gas-phase dissociative ionization e⁻ + Hf(allyl)(NMe2)3 → Hf(allyl)(NMe2)2⁺ + NMe2 + 2 e⁻ | ωB97M-V//ωB97X-D3(BJ) (remark: not checked against measurements) | thermochemical reaction threshold ΔE(0 K): 8.94 eV
NH₂ adsorbed on hydroxylated α-quartz SiO₂(101̄0) (7.6 vicinal SiOH nm⁻²), adsorbed as the whole molecule, 0.76 per square nanometre | HSE06-D3//r²SCAN+rVV10 (remark: the same calculation in r2SCAN+rVV10 missed its lab check) | Ead (negative values indicate attraction to the surface): -0.55 eV
W(110) with 0.9 I per nm² on its terrace, etch step *W + *I → WI(g) (the W is an adatom, and takes I from the terrace), 1.13 nm² cell | rev-vdW-DF2//r²SCAN+rVV10 (remark: not checked against measurements; a higher saddle may lie on the way; the saddle may be that of another motion) | activation energy barrier: 0.67 eV | reverse activation barrier relative to the adsorbed products: 0.15 eV
N-substituted o-ZrO₂ (Pca2₁, polar) with N on 3.12% of anion sites and compensating vacancies on 1.56% of O sites, Zr₃₂O₆₁N₂ supercell of a (001) film at 0% biaxial strain, uniform switching path through Pbcm with oxygen crossing the cation planes | HSE06 on r²SCAN+rVV10 geometries | theoretical band gap Eg (at the transition state): 4.0 eV
product-side complex on the gas-phase ligand-exchange pathway from Rh(C₂H₅)₂Cl + Zn(C₂H₅)₂ to Rh(C₂H₅)₃ + Zn(C₂H₅)Cl, spin singlet | r²SCAN-D4//ωB97X-D3(BJ) (remark: not checked against measurements) | relative enthalpy at 298 K (vs. separated reactants): -150.2 kJ mol⁻¹
wurtzite Al₀.₆₇Sc₀.₃₃N(0001) thin-film capacitor with its top and bottom Pt(111) electrodes shorted together, 8 cation planes thick, ordered alloy with zigzag chains of the rarer cation, fcc Pt strained to fit the film, abrupt single-domain model, polarized from bottom to top, with one N vacancy in the layer of cation plane 2 from the bottom, one per 55 Å², neutral cell | RPBE on r²SCAN+rVV10 geometries (remark: not checked against measurements) | defect formation energy of the vacancy (chemical potential from N₂ at 0 K, no correction applied): 2.60 eV
clean GaN(0001)-2×2 with Ga adatoms, reaction SiH2Cl2(g) → SiH2Cl* + Cl* (dissociative adsorption; SiH2Cl goes to the Ga adatom and Cl to the Ga rest atom) at an adatom and the nearest rest atom (bare Ga and bare Ga), 1.05 nm² cell | HSE06-D3(BJ)//r²SCAN+rVV10 (remark: not checked against measurements) | reactant adsorption energy (negative if bound): -0.84 eV | ΔE_rxn from the separated reactants to the product, at the most favourable site found: -2.47 eV
periclase (MgO), Na-vacancy pair (Na_Mg–V_Mg), charge 0, spin 3/2, about Cs symmetry, nucleus: O with 4 Mg at 2.02 to 2.17 Å and 1 Na at 2.25 Å, with the most spin, mean of 2 alike | HSE06 | isotropic hyperfine interaction with the oxygen-17 nucleus: -13.7 MHz | ¹⁷O anisotropic hfi parameter (A∥ − a)/2: -39.3 MHz | ¹⁷O CQ: -15.3 MHz | nuclear quadrupole coupling asymmetry η: 0.08 | spin density integrated over the atom's Voronoi cell: 0.804 electrons | s-projected spin magnetization within the atom's PAW sphere: 0.011 electrons
Pt at the (530)[001] Σ17 symmetric tilt GB in bcc Mo, Mo substitutional site, 1.9 Å off the boundary plane, 1 solute/0.87 nm² | r2SCAN (remark: this method missed its lab check) | segregation energy ΔE_seg from a bulk Mo substitutional site (negative if bound): -0.93 eV
Si3Ge (P-4m2) with Mn on 2.08% of the Si sites (7.5×10²⁰ cm⁻³), ordered alloy, periodic array of neutral dopants, site beside 2 Si and 2 Ge, at the undoped r2SCAN lattice, site symmetry mm2, no spin-orbit coupling | LAK on r²SCAN geometries (remark: not checked against measurements; another form is close in energy, and other methods may prefer it; its carriers are neither clearly free nor bound; the valence band edge is ill-defined) | first moment of the minority-spin Mn d-derived conduction-band level, measured from the VBM: 1.83 eV | bottom of the minority-spin Mn d level in the conduction band above the valence band edge: 1.21 eV | maximum energy of the minority-spin Mn d level within the conduction band above the VBM: 2.75 eV | occupancy f of the Mn-d level in the CB (minority spin): 0.0 % | Mn-projected weight of the minority-spin Mn d level within the conduction band: 46 %
gaseous WOCl, name: chlorooxotungsten | binary-encounter-Bethe (BEB) theory on G0W0 levels//ωB97X-D3(BJ) (remark: not checked against measurements) | Maxwellian electron-impact ionization rate coefficient at Te = 2 eV: 3.2e-16 m³/s | Maxwellian electron-impact ionization rate coefficient at Te = 3 eV: 2.5e-15 m³/s | Maxwellian electron-impact ionization rate coefficient at Te = 5 eV: 1.5e-14 m³/s | Maxwellian electron-impact ionization rate coefficient at Te = 10 eV: 7.5e-14 m³/s
Ru (P63/mmc), Ta-O pair (Ta on Ru's site and interstitial O), 96-site supercell, 2.76 Å apart, sharing 3 host neighbours, O beside 4 Ru | PBEsol on rescaled r²SCAN geometries (remark: not checked against measurements; may not be converged with the k-mesh) | Eb (positive if bound): 0.001 eV
cubic diamond (C), S-H pair (S_C–Hᵢ), charge 0, spin 1/2, about Cs symmetry, nucleus: C with 3 C at 1.51 to 1.54 Å and 1 S at 1.78 Å, 1.78 Å from the atom with the most spin | DD-PBE0 on HSE06 geometries | isotropic ¹³C hyperfine coupling constant: 144 MHz | axial component b of the carbon-13 hyperfine tensor (A∥ = a + 2b): 9.49 MHz | spin density integrated over the atom's Voronoi cell: 0.086 electrons
H/c-TaN(100) (cubic phase) with 15.6 H atoms nm⁻² adsorbed on the originally clean surface, periodic surface cell, 0.77 nm² in area | r²SCAN+rVV10 (remark: a rebuilt layer, which a real surface needn't reach; r2SCAN+rVV10's magnetism here may be an artefact; the slab may be too thin; the starting surface has a lower form) | initial mean Bader charge of surface Ta later bonded to 3 added H: 1.90 e | mean Bader charge of surface Ta bonded to 3 added H, after modification: 1.68 e | mean interatomic distance, prior to modification, along the Ta–N back bonds that stay intact, for surface Ta binding 3 added H: 2.220 Å | average backbond length to N after the modification for surface Ta bound to 3 of the added H (intact backbonds only): 2.351 Å
single Pd adatom at a square-microfacet (A-type) step on the Ir(111) surface | transition-state theory on RPBE with r²SCAN+rVV10's prefactor (remark: the same calculation in r2SCAN+rVV10 missed its lab check on barriers; only a scale, as the barrier is under 3 kT) | terrace hopping rate per path at 400 °C: 9.8e+10 s⁻¹
Al1 Rh1 (Pm3̄m), Ag diffusion by exchange with a vacancy, substitutional on the Rh site, paired with a Rh vacancy, chemical potentials limited by the elemental phases or spontaneous vacancy formation, competing compounds neglected | r2SCAN (remark: this method missed its lab check; an upper bound; diffusion in real samples may be far faster) | Ea for diffusion, equilibrium cv, Rh-rich: 5.12 eV | Ea for diffusion, equilibrium cv, Al-rich: 3.34 eV
7.5 HBr nm⁻² on initially bare hexagonal La₂O₃(0001), reaction HBr(g) → HBr(surface, split or whole), periodic surface cell, 1.20 nm² in area | r²SCAN+rVV10 (remark: not checked against measurements; a rebuilt layer, which a real surface needn't reach) | average ΔE of reaction over the coverage range from zero to the present coverage: -2.27 eV | average ΔE of reaction over the coverage range from 5.8 per nm² to the present coverage: -2.19 eV
metal-insulator-metal stack (monoclinic HfO₂(001), Ti₃AlC(001) electrodes), O atom (bonded to 3 Hf at 2.06 to 2.36 Å and 1 Ti at 2.26 Å; 3.9 Å from the defect's centre; 3.1 Å into the monoclinic HfO2(001) from the electrode's outer plane) at Cl on C's site (0.8 Å into the electrode from the electrode's outer plane) in a stack | r²SCAN ΔSCF (remark: atoms' shifts narrowly missed their lab check; one small model of the interface; includes a wider rearrangement of the stack; the stack's own moments are left out) | O 1s core-level shift (CLS) referenced to the same atom in the defect-free cell: 0.21 eV
hydroxylated w-ZnO(0001) with a bridging OH coverage of 5.6 nm⁻², Si atom (bonded to 2 N and 2 C, and to O of the surface) of intact adsorbed SiMe2(NMe2)2, adsorbate coverage of 0.92 per nm² | r²SCAN+rVV10 (remark: the slab has an unscreened polarization field; a bond of the surface opens) | minimum bond distance r_min(Si–N): 1.88 Å | max. Si-N bond distance: 1.89 Å | minimum bond distance r_min(Si–C): 1.92 Å | max. Si-C bond distance: 1.95 Å | Si(adsorbate)-O(surface) bond distance: 1.85 Å | vertical distance above the highest heavy atom of the adsorbate-free surface: 1.7 Å
4H-SiC(11̄00) with an overlayer of SiO₂, O atom (bonded to 1 C at 1.44 Å and 1 Si at 1.62 Å with an angle of 122°; 2.6 Å from the defect's centre; 1.0 Å into the amorphous SiO2 from the interface) at a Si dangling bond (backed by three C) (charge 0; spin moment 1 μB; 0.4 Å into the 4H-SiC from the interface) in a stack | HSE06 ΔSCF (remark: atoms' shifts narrowly missed their lab check; one small model of the interface; the mean of any spin-split line) | O 1s core-level shift (CLS) referenced to the same atom in the defect-free cell: -0.11 eV
O_i near the a-HfO₂/1L-WS₂ interface, 0.3 Å into the monolayer WS2 from interface 1, bonded to 3 Hf at charge +1, bonded to 3 Hf at charge -2, Fermi level at the VBM of monolayer WS2, against O2 molecules | HISS (remark: one site in one model; includes a wider rearrangement of the stack; the defect moves or rebonds away from this site; not converged with the cell's size; not checked against measurements) | formation energy of the defect with charge q = 0: -0.56 eV
single V adatom on 1L-WSe₂ | PBEsol (remark: the same calculation in r2SCAN+rVV10 missed its lab check on barriers; a closer site of lower spin may have been missed) | hopping diffusion barrier E_hop along the lowest-barrier direction: 0.681 eV
CH₃CH(CH₃)OH(ads) → CH₃C(CH₃)OH(ads) + H(ads) on Me-amd-precovered (2.5 nm⁻²) Rh(111), 1.57 nm² cell, Me-amd: N,N'-dimethylacetamidinate | rev-vdW-DF2 (remark: this method missed its lab check on clean surfaces' barriers) | activation barrier relative to the adsorbed reactant: 1.08 eV
amorphous In-Ga oxide (In:Ga = 2:1), In atom (neighbours O at 1.99, 2.04, 2.08 and 2.14 Å; nearest metal Ga at 3.19 Å; 2.4 Å from the defect) at an O vacancy (charge +2; the missing O was bonded to 2 In and 1 Ga; nearest metals Ga at 2.1 Å, In at 2.3 Å, In at 2.4 Å, In at 3.4 Å and In at 3.6 Å) | r2SCAN (remark: such values missed their lab check, which had only other elements; a learned potential made the glass) | quadrupole coupling constant C_Q of ¹¹⁵In: 337 MHz | asymmetry parameter of the nuclear quadrupole interaction: 0.72